| crystal | system | functional | remark | result |
|---|---|---|---|---|
| otherwise clean InN(11-20) | reaction NH3(g) + Cl* → NH2* + HCl(g) (exchange with a surface group; the molecule's H atom bonds to the surface group's Cl atom, and the rest of the molecule stays on the surface) at a surface In atom, a neighbouring N bears H, 1.40 nm² cell | RPBE//r²SCAN+rVV10 | not checked against measurements; the reference surface relaxed to a lower form; the surface rearranged as it relaxed | adsorption energy before reaction (negative if bound) -1.10 eV; reaction energy ΔE, separated reactants → separated products 1.32 eV |
| interstitial Co in amorphous GeS2 | mean over cells' lowest sites | r²SCAN+rVV10 on r²SCAN geometries | not checked against measurements; a learned potential made the glass; the guest binds to a flaw of the glass in some cells | (0/-1) thermodynamic transition level above the valence band edge 1.23 eV |
| yttrium-doped Al0.67Sc0.33N, hexagonal BN-like polymorph with planarity enforced, 16.7% cation-site doping | clamped to the wurtzite phase's (0001) plane at +2% biaxial strain, one quasi-random Al24Sc16Y8N48 cell | PBEsol | not checked against measurements | film energy relative to the wurtzite-type film 62.1 meV per formula unit |
| Si2H6(ads) → 2 SiH3(ads) on NbSi2(10-12) (Si-terminated) with a preadsorbed Br coverage of 6.5 nm⁻² | 1.53 nm² cell | harmonic transition-state theory on r²SCAN+rVV10//rev-vdW-DF2 | the same calculation in rev-vdW-DF2 missed its lab check on clean surfaces' barriers; the surface itself rearranges; an adsorbed state may be short-lived; the layer rearranges into a higher form than its reference, and a lower one may exist; only an estimate, as no saddle converged | log10 of the forward rate constant in s⁻¹ at 200 °C -8.1; log10 of the forward rate constant in s⁻¹ at 300 °C -4.9; log10 of the forward rate constant in s⁻¹ at 400 °C -2.6 |
| zincblende aluminum arsenide | Mn interstitial defect, in the lowest form on its migration path | r2SCAN | not checked against measurements | relaxation volume at charge +2, Fermi level at the top of the valence band 12.9 Å³; defect relaxation volume in charge state +2 at EF = E_CBM 6.6 Å³ |
| germanium (001) (clean, 2x1 reconstruction) | band of the Ge-H stretch of GeH bonded to B and two Ge (one mode per cell) at the reacting site after the step BH3(g) → BH2* + H* (at the two atoms of one dimer (bare Ge and bare Ge)), 2.6 nm² cell | rev-vdW-DF2 | other bonds also changed, which the equation doesn't show; the product may have lower forms | avg. bond length (stretching bonds) 1.571 Å |
| amorphous In-Ga-Zn oxide (In:Ga:Zn = 2:1:1) | Ga atom (with a share of the trapped electrons; neighbours O at 1.86, 1.91 and 1.91 Å; nearest metal Ga at 2.41 Å; 1.0 Å from the defect) at an O vacancy with one H 2.2 Å away (charge -1; as H on metal; the missing O was bonded to 1 In and 2 Ga; the metals nearest to the vacant site are Ga at 1.0 Å, Ga at 1.8 Å, In at 2.7 Å, In at 3.0 Å and Zn at 3.4 Å) | HSE06 on r²SCAN geometries | such values missed their lab check; a learned potential made the glass; metals trap two of the electrons, and in HSE06 such forms are almost never as stable as charge +1; the sign means little, as η is near 1 | C_Q (e²qQ/h) of ⁷¹Ga -27.8 MHz; EFG tensor asymmetry 0.99 |
| amorphous In-Ga-Zn oxide (In:Ga:Zn = 1:4:1) | O atom (bonded to 3 Ga; 3.20 Å from the defect) at an O vacancy (charge +2; the missing O was bonded to 1 In, 1 Ga and 1 Zn; nearest metals Zn at 2.2 Å, In at 2.4 Å, Ga at 2.7 Å, Ga at 3.2 Å and Ga at 3.8 Å) | LAK on r²SCAN geometries | such values missed their lab check; a learned potential made the glass | electric quadrupole coupling constant C_Q of the O-17 nucleus 5.74 MHz |
| amorphous In-Zn mixed oxide with a molar In-to-Zn ratio of 1:5 | Zn atom (bonded to 4 O at 1.91 to 2.10 Å), defect-free, quenched sample 6 | HSE06 on r²SCAN geometries | such values missed their lab check; a learned potential made the glass | nuclear quadrupole coupling constant C_Q of ⁶⁷Zn 24.3 MHz |
| SiH3N(C(CH3)(NCH3))(CH3)* → Me-amd* + SiH3* over NiSi(010), Ni/Si termination, axes b < a < c | Me-amd: N,N'-dimethylacetamidinate | harmonic transition-state theory on RPBE//rev-vdW-DF2 | it probably has a faster way to split | log10 of the forward rate constant in s⁻¹ at 200 °C 6.8; log10 of the forward rate constant in s⁻¹ at 300 °C 7.8; log10 of the forward rate constant in s⁻¹ at 400 °C 8.5; reactive sticking coefficient at 300 °C (log10) -8.6 |
| gaseous Ge(NHMe)(NEtMe) | name: (ethylmethylamido)(methylamido)germanium | binary-encounter-Bethe (BEB) theory on G0W0 levels//ωB97X-D3(BJ) | not checked against measurements | total electron-impact ionization cross section at 70 eV 21.2 Å²; total electron-impact ionization cross section at 100 eV 20.4 Å²; total electron-impact ionization cross section at 200 eV 15.9 Å²; total electron-impact ionization cross section at 500 eV 9.17 Å²; total electron-impact ionization cross section at 1000 eV 5.52 Å² |
| bare m-WO3(001) surface | ordered monolayer of the carboxylic acid C7H5F9O2 (R-COOH → RCOO* + H*, R = 1H,1H,2H,2H-perfluorohexyl, H* on a surface anion), 1.84 molecules per nm², 1 per cell | r²SCAN+rVV10 on rev-vdW-DF2 geometries | this kind of calculation missed its lab check; such changes were mostly too negative; protons moved, so the layer isn't quite the equation's product | work function shift ΔΦ on coating (vacuum-level step, excluding band bending) -1.07 eV |
| SiGe cluster model SiH(GeH3)(OH)-GeH3 at the intermediate stage of aqueous H3O⁺ acid hydrolysis of its Si-Ge bond | 3 further explicit waters, etchant at 1 mol/L, direct path with no adduct; at this point: with the bond broken and a new group on the center | B3LYP-D4/C-PCM | - | Si–Ge(leaving group) distance 4.170 Å |
| gaseous ZnMe2(py) | name: dimethyl(pyridine)zinc | G0W0@ωB97X-D3(BJ)//ωB97X-D3(BJ) | not checked against measurements | binding energy of the occupied level numbered 2 from the HOMO, degenerate sets counted once 9.4 eV; binding energy of the occupied level numbered 3 from the HOMO, degenerate sets counted once 10.2 eV; binding energy of the occupied level numbered 4 from the HOMO, degenerate sets counted once 11.1 eV; binding energy of the occupied level numbered 5 from the HOMO, degenerate sets counted once 11.8 eV; binding energy of the occupied level numbered 6 from the HOMO, degenerate sets counted once 12.5 eV; binding energy of the occupied level numbered 7 from the HOMO, degenerate sets counted once 12.5 eV |
| bare m-HfO2(-111) | band of the Mo-O stretch of O bonded to Hf and Mo (one mode per cell) at the reacting site after the step MoCl5 → MoCl4* + Cl*, 1.3 nm² cell | r²SCAN+rVV10 | such values missed their lab check in r2SCAN+rVV10; the product may have lower forms | harmonic frequency 834 cm⁻¹ |
| Mg monomer at an A step (square microfacet) on Al(111) | - | r²SCAN+rVV10 | - | distance to the nearest Al atom at the step's foot 2.86 Å; magnitude of the Hirshfeld-partitioned spin moment at the step foot 0.00 Bohr magnetons |
| interstitial Cl in amorphous In-Ga-O with an In/Ga atomic ratio of 1/1 | at a site where it rests at charge -1 as a chloride ion, with Cl bonded to In at 2.46 Å, In at 2.66 Å, Fermi level at the conduction band minimum, against ½Cl2 | r2SCAN | a learned potential made the glass; not checked against measurements; one site in one model | ΔEf (charge -1) -0.10 eV |
| adsorbed SiH3SiH2 on the mixed Ru/Si-terminated (110) surface of CsCl-type RuSi with a precoverage of 8.2 Si atoms per nm² | 0.97 nm² cell | r²SCAN+rVV10//rev-vdW-DF2 | the same calculation in rev-vdW-DF2 missed its lab check on clean surfaces; the surface itself rearranges; an adsorbed state may be short-lived; a bond is so stretched that an adsorbate may be little more than its pieces; the clean surface was searched harder than the layer | E_ads − E_ads(clean surface), positive if weaker 1.60 eV |
| an intermediate of the gas-phase ligand exchange Pt(CH3)3Cp + AlCl3 → Pt(CH3)3Cl + AlCpCl2 | singlet, with both the old and the new bonds | r²SCAN-D4//ωB97X-D3(BJ) | not checked against measurements | enthalpy relative to the separated reactants at 298 K -98.0 kJ/mol |
| amorphous In-Ga mixed oxide with a molar In-to-Ga ratio of 2:1 | In atom (bonded to 6 O; 3.75 Å from the defect) at an O vacancy (charge 0; the missing O was bonded to 2 In and 1 Ga; nearest metals In at 1.6 Å, Ga at 1.7 Å, In at 2.6 Å, In at 3.3 Å and In at 3.6 Å) | r2SCAN | such values missed their lab check, which had only other elements; a learned potential made the glass | C_Q (e²qQ/h) of ¹¹⁵In -217 MHz; EFG tensor asymmetry 0.26 |
| (1-102) surface of α-Al2O3 with 4.1 HBr per nm² adsorbed on the clean surface | reaction HBr(g) → HBr(surface, split or whole), 1.22 nm² cell | rev-vdW-DF2//r²SCAN+rVV10 | not checked against measurements | mean differential reaction energy over the range from zero to this coverage -1.85 eV; coverage-averaged reaction energy, 1.6 nm⁻² → this coverage -1.83 eV |
| reaction [Ge(C2O4)2(H2O)2](aq) ⇌ [Ge(C2O4)2(OH)(H2O)]⁻(aq) + H⁺(aq) | ligand, in any protonation state: oxalate | DLPNO-CCSD(T)/CBS//B3LYP-D4 plus ωB97M-V/SMD solvation with no outer waters and a literature proton hydration energy | the same calculation in ωB97M-V/SMD missed its lab check; the method's mean absolute error on like measurements is 4.4 log units | acid dissociation constant (pKa) at 25 °C -7.5 |
| hydroxylated monoclinic ZrO2(-111) surface (4.5 bridging OH/nm²) | surface Zr atom (bonded to 6 O, and to N of the adsorbate; 1.4 Å below the adsorbate-free surface's top heavy atom; one of 2 alike) beside intact adsorbed Zr(NEtMe)4, coverage 0.75 per nm² | r²SCAN on r²SCAN+rVV10 geometries | a bond of the surface opens | Bader charge on Zr in the ground state 2.65 e; Bader charge of Zr with the core hole (hole charge included) 2.67 e; max–min spread in initial-state Zr 3d5/2 chemical shifts among like atoms 0.33 eV |
| dimerized silicon (100)-(2×1) with one Si–H bond per dimer atom | reaction Si-H* + AlH3(NMe3) → Si-AlH2(NMe3)* + H2 (ligand exchange on a hydrogen-ended surface), 1.18 nm² cell | HSE06-D3(BJ)//r²SCAN+rVV10 | not checked against measurements; includes a rearrangement after desorption | maximum rise in energy from any state to a later one on the full reaction and desorption profile 1.19 eV |
| homogeneous gas reaction in which SiHCl(CH3)2 and SiH4 swap ligands to yield SiH2ClCH3 and SiH3CH3 | - | transition-state theory with Eckart tunneling on CCSD(T)//ωB97X-D3(BJ) | not checked against measurements | log10 k at 100 °C (high-pressure limit, k in cm³ molecule⁻¹ s⁻¹) -54.1; log10 k at 200 °C (high-pressure limit, k in cm³ molecule⁻¹ s⁻¹) -45.6; log10 k at 300 °C (high-pressure limit, k in cm³ molecule⁻¹ s⁻¹) -40.1; log10 k at 400 °C (high-pressure limit, k in cm³ molecule⁻¹ s⁻¹) -36.2 |
| cubic diamond (carbon) | defect pair of Be at a substitutional site and Sn at a substitutional site, in its lowest form at each charge | DD-r²SCAN | - | relaxation volume at charge +1, Fermi level at the top of the valence band 15.4 Å³; defect relaxation volume in charge state +1 at EF = E_CBM 16.3 Å³; lowest (most negative or least positive) strain derivative of the formation energy among defect orientations, (001) biaxial tension, charge state +1, Fermi level at the valence band maximum -836 meV/%; biaxial strain coefficient of the defect formation energy ((001) plane, tensile positive), highest value over all orientations, charge state +1, Fermi energy at the valence-band edge -789 meV/%; dE_f/dε for uniaxial stress ∥ [110] (ε > 0 in tension, q = +1, EF = E_VBM, min. over orientations) -552 meV/%; formation energy change per unit tensile strain under [110] uniaxial stress, highest value over orientations, q = +1, EF at the valence band maximum -276 meV/% |
| one H sitting in an O vacancy of amorphous In-W oxide having In:W = 5:1 | mean over 3 sites with 3 In around the site | HSE06 | a learned potential made the glass; not checked against measurements; leaves out levels buried in the valence band; some of its traps are shallow in r2SCAN, and may ionise in a larger cell | filled KS defect level referenced to the conduction-band minimum, charge -1 -1.05 eV |
| amorphous SiO2 with 4.1 OH per nm² | reaction O-H* + O-SiMe(OMe)2* → (O)2SiMe(OMe)* + MeOH (later ligand exchange; following O-H* + SiMe(OMe)3 → O-SiMe(OMe)2* + MeOH; the grafted Si is bonded to one O of the surface), 1.45 nm² cell | transition-state theory on HSE06-D3(BJ)//r²SCAN+rVV10 | r2SCAN+rVV10 missed its lab check on barriers; one patch of a glass that a learned potential made | lg(k/s⁻¹) for passage through the transition state at 100 °C -4.4; lg(k/s⁻¹) for passage through the transition state at 200 °C -1.1; lg(k/s⁻¹) for passage through the transition state at 300 °C 1.1; lg(k/s⁻¹) for passage through the transition state at 400 °C 2.6 |
| atomic H adsorbed on Al/Ni-terminated NiAl(110) precovered with 2.4 dmap per nm² | 1.64 nm² cell, dmap: 1-dimethylamino-2-propoxide | rev-vdW-DF2 | this method missed its lab check on clean surfaces; the layer rearranges into a lower form than its reference | formation energy E_f with respect to gaseous H2 -0.34 eV |
| pristine (0001) facet of hexagonal-phase La2O3 | surface O atom (bonded to 3 La, and to Si of the adsorbate; 0.6 Å above the adsorbate-free surface's top heavy atom) beside reacted SiHCl3 (split into Cl2HSi (on La and O) and Cl (on La)), coverage 0.83 per nm² | r²SCAN on r²SCAN+rVV10 geometries | other products may be lower | Bader charge on O in the ground state -1.56 e |
| process H2O2 + Sn(OH)3(OSnF3) → SnF3(OOH) + Sn(OH)4 in the aqueous phase | undissociated molecules at 1 mol/L in pure water, no explicit solvent | ωB97M-V/C-PCM//B3LYP-D4 | checked against only a few measurements | Gibbs free energy change for the reaction at 25 °C 27.0 kJ/mol |
| zincite (zinc oxide) | defect pair of a Cu atom occupying a Zn lattice site and an In atom occupying a Zn lattice site, charge +1, spin 1/2, about C1 symmetry, nucleus: Cu with 4 O at 1.91 to 2.14 Å, part of the defect and with the most spin | HSE06 | not checked against measurements | CQ(⁶³Cu) 126 MHz; asymmetry parameter of the electric-field-gradient (EFG) tensor 0.05 |